First-principles data

Calculations on the (0 0 1) face of Ag4Cu5 intermetallic (P-1) (11.6 Å thin film) with HSE06 hybrid DFT (remark: doubtful: it includes the strain energy of another functional's geometry) yield a specific surface energy of 0.96 J/m².